Computed values

2H-MoS2 (space group P63/mmc); r²SCAN+rVV10; rms atomic displacement of molybdenum per Cartesian direction at 298 K 0.067 angstrom; rms atomic displacement of sulfur per Cartesian direction at 298 K 0.077 angstrom
VCr3Mg2S8 (space group R-3m); r²SCAN; rms atomic displacement of magnesium per Cartesian direction at 298 K 0.095 angstrom; rms atomic displacement of chromium per Cartesian direction at 298 K 0.081 angstrom; rms atomic displacement of vanadium per Cartesian direction at 298 K 0.087 angstrom; rms atomic displacement of sulfur per Cartesian direction at 298 K 0.088 angstrom